When AlAs ((001) in-plane biaxial strain of +2.25%, no out-of-plane cell relaxation) is calculated with GGA-PBEsol, the energy relative to the unstrained structure is 11.03 meV atom⁻¹ and the mean in-plane normal stress in the tension-positive convention is 3.324 GPa.